First-principles data

r2SCAN run on WCrB4 in P6/mmm, No. 191 finished: near-Fermi-level density of states (DOS, window half-width ≈ 0.4 eV) = 0.342 states/eV per atom, DOS spin polarization near EF = 9.85 %, maximum atom-resolved spin moment = 2.286 μ_B
rVV10 run on Ti2SSe3 in Pmm2, No. 25, on the lattice of V2SSe3 (remark: doubtful: the average over energy may be far from the value at the Fermi level itself, and can even change the other way) finished: near-Fermi-level density of states (DOS, window half-width ≈ 0.4 eV) = 0.465 states/eV per atom
AM05 run on iron distannide in Fddd, No. 70, no spin finished: near-Fermi-level density of states (DOS, window half-width ≈ 0.4 eV) = 1.036 states/eV per atom
LDA run on FeBe5 in F-43m, No. 216, spins ferromagnetic finished: near-Fermi-level density of states (DOS, window half-width ≈ 0.4 eV) = 0.567 states/eV per atom, DOS spin polarization near EF = -46.22 %, maximum atom-resolved spin moment = 1.187 μ_B
r2SCAN run on CoWGe in Pnma, No. 62, on the lattice of VCoGe finished: near-Fermi-level density of states (DOS, window half-width ≈ 0.4 eV) = 0.653 states/eV per atom
HISS run on Cu13Pd2 in P-1, No. 2, +3% biaxial strain in the (001) plane, other dimensions held finished: near-Fermi-level density of states (DOS, window half-width ≈ 0.4 eV) = 0.237 states/eV per atom
PBEsol run on Pt3PdNb6Ta6 in R3, No. 146 finished: near-Fermi-level density of states (DOS, window half-width ≈ 0.4 eV) = 1.021 states/eV per atom
TM run on InGeBi in Pnma, on the lattice of InSnBi finished: near-Fermi-level density of states (DOS, window half-width ≈ 0.4 eV) = 0.489 states/eV per atom
BEEF-vdW run on In2ScSiS2 in C2/c, No. 15, at 1 GPa finished: near-Fermi-level density of states (DOS, window half-width ≈ 0.4 eV) = 0.228 states/eV per atom
PBEsol run on Al3Ru4Mo in Fmmm, No. 69 (remark: doubtful: it relaxed to a cell whose proportions differ from the given one's by over 8%) finished: near-Fermi-level density of states (DOS, window half-width ≈ 0.4 eV) = 0.456 states/eV per atom
HSE06 run on Al12Mn in Im-3, No. 204, +1.5% biaxial strain in the (001) plane finished: near-Fermi-level density of states (DOS, window half-width ≈ 0.4 eV) = 0.211 states/eV per atom
SOGGA run on Ag4AuPdLa2 in P1, No. 1 finished: near-Fermi-level density of states (DOS, window half-width ≈ 0.4 eV) = 0.389 states/eV per atom